Computed values

H-covered Si(110) with one adatom bound to each topmost Si, etch step (*Si)(*SiH)2Si(CH3) + HF(g) → (*Si)(*SiH)SiF(CH3) + *SiH2 (HF breaking the Si-Si chain bond), simulation box with 1.25 nm² in-plane area by HSE06-D3(BJ)//r²SCAN+rVV10 with a CCSD(T) cluster correction (remark: r2SCAN+rVV10 missed its lab check on barriers) → energy barrier from the adsorbed reactants to the transition state 2.38 eV, relative TS energy (separated reactants = 0) 2.25 eV, backward activation energy Ea,b 1.98 eV
amorphous Si3N4 with 4.3 NH2 and 4.3 NH per nm², etch step (*N)2SiF2 + HF(g) + H2O(g) → (*N)SiF3 + *NH + H2O(g) (HF breaking the Si-N back bond, with H2O as the proton's relay; once the site has reacted with 1 HF), at the Si that starts bonded to F at 1.59, F at 1.61, N at 1.73 and N at 1.75 Å, whose 1.73 Å bond breaks, 1.16 nm² cell by rev-vdW-DF2//r²SCAN+rVV10 (remark: r2SCAN+rVV10 missed its lab check on barriers; a proton is already shared or passed in the adsorbed state; its edge-sharing tetrahedra may be unusually reactive; one patch of a glass that a learned potential made; one site of one small amorphous model; the surface is metastable, as it has a lower form) → energy barrier from the adsorbed reactants to the transition state 1.40 eV
α-cristobalite SiO₂(101) with a single-silanol density of 4.9 nm⁻², reaction O-GaMe2* + N2O → O-GaMe(OMe)* + N2 (oxidant's insertion; following O-H* + GaMe3 → O-GaMe2* + CH4; the grafted Ga is bonded to one O and one OH of the surface), simulation box cross-sectional area: 1.63 nm2 by RPBE//r²SCAN+rVV10 (remark: not checked against measurements) → Ea (from the adsorbed state) 2.08 eV, relative energy of the TS (separated reactants = 0) 2.17 eV, reverse barrier from the adsorbed products 4.55 eV, overall barrier for reaction and desorption, taken as the largest uphill energy difference from any earlier to any later state 2.17 eV
otherwise adsorbate-free GaN(11-20) surface, reaction H2O(g) + C2H5* → OH* + C2H6(g) (exchange with a surface group; the molecule's H atom bonds to the surface group's C atom, and the rest of the molecule stays on the surface) at a surface Ga atom, neighbouring N site occupied by H, cell area 1.14 nm² by r²SCAN+rVV10 (remark: not checked against measurements) → activation barrier from the adsorbed state 1.32 eV, saddle-point energy relative to the separated reactants -0.24 eV, reverse barrier from the adsorbed products 0.52 eV
hydroxylated (010) surface of β-Ga₂O₃ with terminal and bridging OH densities of 5.8 and 5.8 nm⁻², respectively, reaction OH* + HCOOH → O2CH* + H2O (surface group's replacement), slab model with a 1.37 nm² lateral cell by r²SCAN+rVV10 (remark: not checked against measurements; no saddle was found; the barrier from the intact adsorbed state is unknown) → E_act, measured from the start of the reaction coordinate 0.00 eV, energetic span of the reaction path, desorption included (largest rise from any state to a later one) 0.77 eV
clean AlN(0001)-2×2 with Al adatoms, reaction SiH2Cl2(g) → SiH2Cl* + Cl* (dissociative adsorption; SiH2Cl goes to the Al rest atom and Cl to the Al adatom) at an adatom and the nearest rest atom (bare Al and bare Al), 1.00 nm² cell by r²SCAN+rVV10 (remark: this method missed its lab check on barriers; no saddle was found) → ETS − EIS (activation barrier from the start of the path) 0.00 eV
Ge(100)(2×1) with two F atoms per dimer (one on each Ge), etch step (*Ge)GeF3 + H2O(g) → *GeH + GeF3(OH)(g) (H2O breaking the last Ge-Ge back bond; once the site has reacted with 2 F2), simulation box with 1.28 nm² in-plane area by HSE06-D3(BJ)//r²SCAN+rVV10 with a ωB97M-V cluster correction (remark: r2SCAN+rVV10 missed its lab check on barriers; a barrierless path may exist; a higher saddle may lie on the way; other bonds change too; the saddle covers only a later part of the step) → energy barrier from the adsorbed reactants to the transition state 1.73 eV, relative TS energy (separated reactants = 0) 0.86 eV
fluorinated α-Al₂O₃(1-102) with 8.2 terminal and 8.2 bridging F per nm², etch step *AlF + *O + HF(g) + HF(g) → *AlF-F + *O-H + HF(g), where F is shared with Al (HF splitting its H-F bond over AlF and O, with a second HF as the proton's relay), at a site with one Al that starts bonded to O at 1.83, O at 1.85, O at 1.88, O at 1.94, O at 2.00 and F at 1.93 Å, 1.22 nm² cell by HSE06-D3(BJ)//r²SCAN+rVV10 (remark: not checked against measurements; a barrierless path may exist; a higher saddle may lie on the way; the barrier may be largely the molecule's release from another site; the saddle covers only a later part of the step; the surface is metastable, as it has a lower form) → energy barrier from the adsorbed reactants to the transition state 2.61 eV, relative TS energy (separated reactants = 0) 0.58 eV